First-principles data

At the DD-PBE0 on HSE06 geometries level, a nitrogen–nitrogen defect pair (N_B–N_B) in h-boron nitride (space group #194) (at the measured lattice, charge -1, spin 1/2, about C1 symmetry, nucleus: B with 3 N at 1.45 to 1.48 Å, 2.49 Å from the atom with the most spin) (remark: a lower, rearranged state exists) shows an isotropic ¹¹B hyperfine coupling a of 10.4 MHz, an axial ¹¹B hyperfine coupling b (A∥ = a + 2b) of 2.26 MHz, a quadrupole coupling eQVzz/h of ¹¹B of 3.41 MHz and a net spin on the atom (in its Voronoi cell) of 0.035 electrons. At the PBEsol on HSE06 geometries level, a boron–germanium defect pair (B_C–Ge_Si) in 4H-carborundum (space group #186) (4H polytype, charge 0, spin 1/2, on the hexagonal site of Si and the quasi-cubic site of C, about C1 symmetry, nucleus: B with 3 Si at 1.91 to 1.98 Å and 1 Ge at 2.01 Å, part of the defect and with the most spin) shows an isotropic ¹¹B hyperfine coupling a of 9.24 MHz, an axial ¹¹B hyperfine coupling b (A∥ = a + 2b) of 15.8 MHz, a quadrupole coupling eQVzz/h of ¹¹B of 1.59 MHz and a net spin on the atom (in its Voronoi cell) of 0.228 electrons.